Simulation summary

the gas-phase dissociative electron attachment e⁻ + WCl5(NCMe) → WCl5⁻ + MeCN, NCMe: acetonitrile by PBE0-D3(BJ)//ωB97X-D3(BJ) (remark: not checked against measurements) => 0 K thermochemical threshold energy -2.45 eV
gas-phase ion-pair formation e⁻ + GeMe4 → GeMe3⁺ + CH3⁻ + e⁻ by r2SCAN-D4//ωB97X-D3(BJ) (remark: not checked against measurements) => 0 K thermochemical threshold energy 9.66 eV
gas-phase ion-pair formation e⁻ + Cu(acac)(PH3) → Cu(PH3)⁺ + acac⁻ + e⁻, acac: acetylacetonato by r2SCAN-D4//ωB97X-D3(BJ) (remark: not checked against measurements) => 0 K thermochemical threshold energy 7.78 eV
gas-phase ion-pair formation e⁻ + AlMe2(OSiH3) → AlMe2⁺ + SiH3O⁻ + e⁻ by r2SCAN-D4//ωB97X-D3(BJ) (remark: not checked against measurements) => 0 K thermochemical threshold energy 8.82 eV